First-principles data

- reaction in which Br2 in water oxidizes the aluminum–phosphorus bond of the AlP model cluster Al(OH)2(H2O)-PH2, 3 additional explicit water molecules, 1 M etchant, stepwise oxidation: LC-ωPBE-D3(BJ)/SMD//B3LYP-D4 (remark: this method missed its lab check; includes the metal's uptake of water; the metal may hold too few waters) Gibbs free energy of the reactant complex relative to the separated reactants at 25 °C 1.7 kJ/mol, Gibbs energy of the intermediate relative to the separated reactants (with the bond whole and no new group other than water on the metal after the oxidant has split, 25 °C) -205.6 kJ/mol, ΔG_PC relative to isolated reactants (T = 25 °C) -354.0 kJ/mol
- aqueous cleavage of the B-O bond of BF2-OSi(OH)3 (a cluster model of borosilicate glass) by F⁻ with NH4⁺, explicit solvation by 3 extra waters, 1 molar etchant in preassociated form, associative channel: ωB97M-V/C-PCM//B3LYP-D4 (remark: this method missed its lab check) Gibbs free energy of the reactant complex relative to the separated reactants at 25 °C 13.8 kJ/mol, Gibbs free energy change for forming the intermediate adduct from the separated reactants at 25 °C -53.7 kJ/mol, Gibbs energy of the second transition state relative to the separated reactants (B-F forms, B-O breaks and H transfer, 25 °C) 28.2 kJ/mol, ΔG_PC relative to isolated reactants (T = 25 °C) -68.8 kJ/mol
- aq. ClO⁻ oxidation of GeH(SiH3)(OH)-SiH3 (Ge-Si bond, cluster model for SiGe), 3 additional explicit water molecules, 1 M etchant, stepwise oxidation: PBE0-D3(BJ)/SMD//B3LYP-D4 (remark: this method missed its lab check) Gibbs free energy of the reactant complex relative to the separated reactants at 25 °C 18.0 kJ/mol, relative Gibbs energy of TS1 (Si-O formation, 25 °C, separated reactants taken as zero) 40.9 kJ/mol, ΔG(INT) vs. separated reactants (bond intact, 25 °C) 31.9 kJ/mol, Gibbs energy of the second transition state relative to the separated reactants (Ge-O forms, Ge-Si breaks and O-Cl breaks, 25 °C) 36.8 kJ/mol, ΔG_PC relative to isolated reactants (T = 25 °C) -389.5 kJ/mol
- Si–C cleavage reaction Si(OH)2F–CH3 + H2O in aqueous solution (ethylenediamine-assisted, cluster model of low-k OSG), 3 additional explicit water molecules, 1 M etchant, associative mechanism: ωB97M-V/C-PCM//B3LYP-D4 (remark: this method missed its lab check) Gibbs free energy of the reactant complex relative to the separated reactants at 25 °C 6.0 kJ/mol, free energy of activation from the separated reactants to the first transition state at 25 °C (Si–O bond formation with 2 hydrogen transfers) 42.9 kJ/mol, Gibbs free energy change for forming the intermediate adduct from the separated reactants at 25 °C 28.1 kJ/mol, G_rel of TS2 (Si–C scission + 2 H transfers, 25 °C, zero at isolated reactants) 130.1 kJ/mol, ΔG_PC relative to isolated reactants (T = 25 °C) -87.9 kJ/mol
- Si-H bond oxidation by aqueous ClO⁻ (SiGe cluster model Si(GeH3)3-H), 3 additional explicit water molecules, 1 M etchant, stepwise oxidation: LC-ωPBE-D3(BJ)/SMD//B3LYP-D4 (remark: this method missed its lab check) Gibbs free energy of the reactant complex relative to the separated reactants at 25 °C 31.0 kJ/mol, relative Gibbs energy of TS1 (Si-O formation, 25 °C, separated reactants taken as zero) 56.7 kJ/mol, Gibbs free energy change for forming the intermediate adduct from the separated reactants at 25 °C 57.9 kJ/mol, Gibbs energy of TS II relative to the separated reactants, H–O bond formation, Si–H bond cleavage and O–Cl bond cleavage, 25 °C 128.1 kJ/mol, ΔG_PC relative to isolated reactants (T = 25 °C) -358.9 kJ/mol
- the aqueous cleavage of the Ge-Ge bond of Ge(GeH3)3-GeH3 (a cluster model of germanium) by OH⁻ with N(CH3)4⁺, 3 further explicit waters, etchant at 1 mol/L, its parts already together, direct path with no adduct: LC-ωPBE-D3(BJ)/SMD//B3LYP-D4 (remark: this method missed its lab check) Gibbs free energy of the reactant complex relative to the separated reactants at 25 °C 18.1 kJ/mol, relative free energy of the post-cleavage intermediate carrying a new group on its center (25 °C, sum of isolated reactants set to zero) 102.0 kJ/mol, ΔG‡(TS2, H transfer) measured from the separated reactants at 25 °C 118.0 kJ/mol, ΔG_PC relative to isolated reactants (T = 25 °C) 41.9 kJ/mol
- the aqueous cleavage of the Si-Si bond of SiF3-Si(SiH3)2GeH3 (a cluster model of SiGe) by HF2⁻, 3 further explicit waters, etchant at 1 mol/L, associative path: PBE0-D3(BJ)/SMD//B3LYP-D4 (remark: this method missed its lab check) Gibbs free energy of the reactant complex relative to the separated reactants at 25 °C 28.1 kJ/mol, ΔG for forming the first intermediate, an adduct, from the separate reactants at 25 °C -10.1 kJ/mol, G_rel of the second TS (H transfer and Si–F bond formation, 25 °C, zero at the isolated reactants) 16.7 kJ/mol, G(INT2, adduct) − G(separated reactants) at 25 °C -0.1 kJ/mol, ΔG_TS3 relative to the separated reactants, Si-Si cleavage, 25 °C 24.4 kJ/mol, free energy of the third intermediate, with the bond cleaved and a new group attached to the centre, with respect to the isolated reactants at 25 °C -0.5 kJ/mol
- oxidation of the Si-Ge bond in the SiGe cluster model SiF3-Ge(GeH3)3 by aqueous peracetic acid, 3 additional explicit water molecules, 1 M etchant, stepwise oxidation: PBE0-D3(BJ)/SMD//B3LYP-D4 (remark: this method missed its lab check) Gibbs free energy of the reactant complex relative to the separated reactants at 25 °C 31.1 kJ/mol, Gibbs free energy of the first transition state (Si-O bond formation and H transfer) relative to the separated reactants at 25 °C 39.3 kJ/mol, ΔG for forming the first intermediate, an adduct, from the separate reactants at 25 °C 26.3 kJ/mol, ΔG_TS2 relative to the free reactants (Si-O bond forming, T = 25 °C) 56.0 kJ/mol, G(INT2, adduct) − G(separated reactants) at 25 °C 25.6 kJ/mol, Gibbs energy of the third transition state relative to the separated reactants (Ge-O forms, Si-Ge breaks and O-O breaks, 25 °C) 37.1 kJ/mol
- aqueous germanium–germanium bond oxidation in the Ge(GeH3)3–GeH3 cluster model of Ge with ClO⁻ as the oxidant, 3 additional explicit water molecules, 1 M etchant, single-step oxidation: r2SCAN-D4/SMD//B3LYP-D4 (remark: this method missed its lab check) Gibbs free energy of the reactant complex relative to the separated reactants at 25 °C 26.4 kJ/mol, Gibbs energy of the transition state relative to the separated reactants (2 Ge-O bonds form, Ge-Ge breaks and O-Cl breaks, 25 °C) 76.8 kJ/mol, ΔG_PC relative to isolated reactants (T = 25 °C) -279.2 kJ/mol
- HF attack on Si(OH)3-CH2SiH3 (a cluster representing SiC or SiCO) in water leading to Si–C cleavage, dissociative route in 1 M etchant with 6 extra explicit solvent waters: ωB97M-V/SMD//B3LYP-D4 (remark: this method missed its lab check) Gibbs free energy of the reactant complex relative to the separated reactants at 25 °C 17.8 kJ/mol, Gibbs free energy of the first transition state (H transfer) relative to the separated reactants at 25 °C 152.9 kJ/mol, G(INT1) − G(separated reactants) at 25 °C with the bond intact 143.0 kJ/mol, G_rel of TS2 (Si–C scission + 2 H transfers, 25 °C, zero at isolated reactants) 159.6 kJ/mol, second-intermediate free energy ΔG measured from the separate reactants at 25 °C (bond ruptured, nothing bound in its place) 130.3 kJ/mol, ΔG_PC relative to isolated reactants (T = 25 °C) -82.1 kJ/mol
- low-k OSG hydrolysis in water with H3PO4 assisting (cluster Si(CH3)3-OH, Si-O bond broken), 3 additional explicit water molecules, 1 M etchant, associative mechanism: PBE0-D3(BJ)/SMD//B3LYP-D4 (remark: this method missed its lab check) Gibbs free energy of the reactant complex relative to the separated reactants at 25 °C 17.9 kJ/mol, Gibbs free energy of the first transition state (Si-O bond formation and H transfer) relative to the separated reactants at 25 °C 79.6 kJ/mol, Gibbs free energy change for forming the intermediate adduct from the separated reactants at 25 °C 79.6 kJ/mol, ΔG_PC relative to isolated reactants (T = 25 °C) 6.4 kJ/mol
- OH⁻-mediated Si–O bond scission in the SiO2 model cluster Si(OH)2F-OSiH3 in water, 4 additional explicit water molecules, 1 M etchant, associative mechanism: PBE0-D3(BJ)/SMD//B3LYP-D4 (remark: this method missed its lab check) Gibbs free energy of the reactant complex relative to the separated reactants at 25 °C -36.3 kJ/mol, free energy of activation from the separated reactants to the first transition state at 25 °C (Si–O bond formation with 2 hydrogen transfers) 26.7 kJ/mol, Gibbs free energy change for forming the intermediate adduct from the separated reactants at 25 °C -18.9 kJ/mol, ΔG(isolated reactants → transition state 2) for cleavage of the Si–O bond at 25 °C 14.1 kJ/mol, ΔG_PC relative to isolated reactants (T = 25 °C) -28.2 kJ/mol
- the aqueous cleavage of the Si-Si bond of SiH2(OH)-SiH3 (a cluster model of silicon) by HF with H3O⁺, 3 further explicit waters, etchant at 1 mol/L, its parts already together, associative path: r2SCAN-D4/SMD//B3LYP-D4 (remark: this method missed its lab check) Gibbs free energy of the reactant complex relative to the separated reactants at 25 °C 23.8 kJ/mol, free energy of activation from the separated reactants to the first transition state at 25 °C (Si–F bond formation with 3 hydrogen transfers) 45.2 kJ/mol, Gibbs free energy change for forming the intermediate adduct from the separated reactants at 25 °C 17.8 kJ/mol, Gibbs free energy change from the separate reactants to transition state 2 (Si–Si bond rupture with 3 H transfers) at 25 °C 102.4 kJ/mol, ΔG_PC relative to isolated reactants (T = 25 °C) -93.5 kJ/mol
- oxidation of the Si-Si bond in the silicon cluster model SiH(OH)2-SiH3 by aqueous H2O2/HCl, 3 additional explicit water molecules, 1 M preassociated etchant, stepwise oxidation: PBE0-D3(BJ)/SMD//B3LYP-D4 (remark: this method missed its lab check) Gibbs free energy of the reactant complex relative to the separated reactants at 25 °C 2.6 kJ/mol, free energy of activation from the separated reactants to the first transition state at 25 °C (Si–O bond formation with 2 hydrogen transfers) 52.7 kJ/mol, Gibbs free energy change for forming the intermediate adduct from the separated reactants at 25 °C 39.3 kJ/mol, second transition-state free energy at 25 °C for silicon–oxygen bond formation with hydrogen transfer and cleavage of the Si–Si and O–O bonds, referenced to infinitely separated reactants 75.2 kJ/mol, ΔG_PC relative to isolated reactants (T = 25 °C) -527.3 kJ/mol
- Si-Si bond of SiF-Si at a corner of an H-terminated ten-atom silicon cluster (a (111) surface model), oxidized by H2O2 in the presence of NH3 in water, 3 additional explicit water molecules, 1 M preassociated etchant, stepwise oxidation: ωB97M-V/SMD//B3LYP-D4 (remark: this method missed its lab check) Gibbs free energy of the reactant complex relative to the separated reactants at 25 °C 29.3 kJ/mol, Gibbs free energy of the first transition state (Si-O bond formation and H transfer) relative to the separated reactants at 25 °C 40.9 kJ/mol, Gibbs free energy change for forming the intermediate adduct from the separated reactants at 25 °C 24.8 kJ/mol, second transition-state free energy at 25 °C for silicon–oxygen bond formation with hydrogen transfer and cleavage of the Si–Si and O–O bonds, referenced to infinitely separated reactants 34.3 kJ/mol, ΔG_PC relative to isolated reactants (T = 25 °C) -490.5 kJ/mol
- aqueous oxidation of the Ge-Si bond of GeH2-Si on an edge of a ten-atom cage cut from silicon and capped with H, as on a (100) face, with Si elsewhere (a cluster model of SiGe) by peracetic acid, 3 additional explicit water molecules, 1 M etchant, stepwise oxidation: r2SCAN-D4/SMD//B3LYP-D4 (remark: this method missed its lab check) Gibbs free energy of the reactant complex relative to the separated reactants at 25 °C 25.3 kJ/mol, relative Gibbs energy of TS1 (Si-O formation, 25 °C, separated reactants taken as zero) 91.8 kJ/mol, ΔG(INT) vs. separated reactants (bond intact, 25 °C) 89.0 kJ/mol, Gibbs energy of the second transition state relative to the separated reactants (Ge-O forms, Ge-Si breaks, O-O breaks and H transfer, 25 °C) 81.2 kJ/mol, ΔG_PC relative to isolated reactants (T = 25 °C) -362.5 kJ/mol
- the aqueous oxidation of the Si-Si bond of SiH3-SiH3 (a cluster model of silicon) by Cl2, 3 further explicit waters, etchant at 1 mol/L, one-step oxidation: DLPNO-CCSD(T)/CBS//B3LYP-D4 plus ωB97M-V/SMD solvation (remark: this method missed its lab check) Gibbs free energy of the reactant complex relative to the separated reactants at 25 °C 30.4 kJ/mol, Gibbs energy of the transition state relative to the separated reactants (Si-O forms, Si-Cl forms, Si-Si breaks, Cl-Cl breaks and 2 H transfers, 25 °C) 101.4 kJ/mol, ΔG_PC relative to isolated reactants (T = 25 °C) -349.6 kJ/mol
- the aqueous oxidation of the Si-Si bond of SiH-Si at a corner of a ten-atom cage cut from silicon and capped with H, as on a (111) face (a cluster model of silicon) by H2O2 with HF, 3 further explicit waters, etchant at 1 mol/L, its parts already together, one-step oxidation: LC-ωPBE-D3(BJ)/SMD//B3LYP-D4 (remark: this method missed its lab check) Gibbs free energy of the reactant complex relative to the separated reactants at 25 °C 24.3 kJ/mol, Gibbs energy of the transition state relative to the separated reactants (2 Si-O bonds form, Si-Si breaks, O-O breaks and 4 H transfers, 25 °C) 156.7 kJ/mol, ΔG_PC relative to isolated reactants (T = 25 °C) -438.5 kJ/mol
- HF2⁻-induced splitting of the Sn–O bond in a water-solvated tin silicate cluster (SnF3-OSi(OH)3), microsolvated by 3 extra waters, 1 mol/L etchant, metal binds the entering ligand first: PBE0-D3(BJ)/SMD//B3LYP-D4 (remark: this method missed its lab check; includes the metal's uptake of water; the metal may hold too few waters; forms with a further bridge, which can be much lower, were left out) Gibbs free energy of the reactant complex relative to the separated reactants at 25 °C -130.2 kJ/mol, relative Gibbs energy of TS1 (Sn-F formation, 25 °C, separated reactants taken as zero) -68.7 kJ/mol, ΔG(INT1) at 25 °C relative to separated reactants (scissile bond intact, incoming non-water ligand coordinated to the metal) -141.5 kJ/mol, G_rel of the second TS (H transfer and Sn–F bond formation, 25 °C, zero at the isolated reactants) -93.2 kJ/mol, relative Gibbs energy ΔG of INT2 (bond uncleaved, incoming non-water group bound to the metal, 25 °C, separated reactants as zero) -149.3 kJ/mol, ΔG(separated reactants → TS3) at 25 °C with 2 H transfers in TS3 -150.7 kJ/mol
- OH⁻-mediated Si–O bond scission in aqueous SiF3-OGa(OH)2(H2O) (a molecular model of gallium silicate), 3 additional explicit water molecules, 1 M etchant, associative mechanism: PBE0-D3(BJ)/SMD//B3LYP-D4 (remark: this method missed its lab check; includes the metal's uptake of water; the metal may hold too few waters; forms with a further bridge, which can be much lower, were left out) Gibbs free energy of the reactant complex relative to the separated reactants at 25 °C -66.4 kJ/mol, relative Gibbs energy of TS1 (Si-O formation, 25 °C, separated reactants taken as zero) -48.4 kJ/mol, ΔG for forming the first intermediate, an adduct, from the separate reactants at 25 °C -55.4 kJ/mol, ΔG‡(TS2, H transfer) measured from the separated reactants at 25 °C -53.4 kJ/mol, G(INT2, adduct) − G(separated reactants) at 25 °C -68.4 kJ/mol, ΔG(TS3, H transfer) vs. separated reactants at 25 °C -67.4 kJ/mol
- water-induced Si–O bond scission in aqueous Si(OH)F2-OSiH3 (a molecular model of SiO2), extra explicit H2O: 4, medium: pure water, mechanism: associative: r2SCAN-D4/SMD//B3LYP-D4 (remark: this method missed its lab check) Gibbs free energy of the reactant complex relative to the separated reactants at 25 °C 11.0 kJ/mol, relative Gibbs energy of TS1 (Si-O formation, 25 °C, separated reactants taken as zero) 27.5 kJ/mol, ΔG for forming the first intermediate, an adduct, from the separate reactants at 25 °C 15.3 kJ/mol, ΔG‡(TS2, H transfer) measured from the separated reactants at 25 °C 15.9 kJ/mol, G(INT2, adduct) − G(separated reactants) at 25 °C 9.5 kJ/mol, ΔG(TS3, H transfer) vs. separated reactants at 25 °C 31.8 kJ/mol
- the aqueous cleavage of the Sc-O bond of Sc(OH)2(H2O)-OSc(OH)2(H2O) (a cluster model of Sc2O3) by water, 3 further explicit waters, in pure water, hydrolysis: PBE0-D3(BJ)/SMD//B3LYP-D4 (remark: this method missed its lab check; includes the metal's uptake of water; the metal may hold too few waters; forms with a further bridge, which can be much lower, were left out) Gibbs free energy of the reactant complex relative to the separated reactants at 25 °C -45.1 kJ/mol, transition-state Gibbs energy with respect to the separated reactants (Sc–O scission, 25 °C) -16.8 kJ/mol, ΔG_PC relative to isolated reactants (T = 25 °C) -27.9 kJ/mol
- NH3-aided aqueous reaction of water with the SiCN model cluster Si(CH3)(OH)2-NHSiH3 that breaks the Si–N bond, 3 additional explicit water molecules, 1 M etchant, associative mechanism: ωB97M-V/C-PCM//B3LYP-D4 (remark: this method missed its lab check) Gibbs free energy of the reactant complex relative to the separated reactants at 25 °C 37.7 kJ/mol, Gibbs free energy of the first transition state (Si-O bond formation and H transfer) relative to the separated reactants at 25 °C 73.4 kJ/mol, ΔG for forming the first intermediate, an adduct, from the separate reactants at 25 °C 68.3 kJ/mol, ΔG‡(TS2, H transfer) measured from the separated reactants at 25 °C 85.2 kJ/mol, G(INT2, adduct) − G(separated reactants) at 25 °C 47.6 kJ/mol, ΔG_PC relative to isolated reactants (T = 25 °C) -13.8 kJ/mol
- the aqueous cleavage of the Si-As bond of SiF3-AsH2 (a cluster model of arsenic-doped silicon) by water, 3 further explicit waters, in pure water, associative path: r2SCAN-D4/SMD//B3LYP-D4 (remark: this method missed its lab check) Gibbs free energy of the reactant complex relative to the separated reactants at 25 °C 27.3 kJ/mol, ΔG for forming the first intermediate, an adduct, from the separate reactants at 25 °C 9.4 kJ/mol, G(INT2, adduct) − G(separated reactants) at 25 °C 10.7 kJ/mol, G(TS3) − G(separated reactants) at 25 °C for Si–As bond breaking with 2 H transfers 36.6 kJ/mol, ΔG_PC relative to isolated reactants (T = 25 °C) -62.9 kJ/mol